Ge_Al defect near the interface between amorphous Al₂O₃ and the amorphous InGa₃Zn₂O₈ beneath it, d = 0.1 Å from interface 1 into a-InGa₃Zn₂O₈, local coordination 5 × O; HSE06 (remark: one site in one model; shallow levels aren't counted); stable charge across the gap of amorphous InGa3Zn2O8: 1 e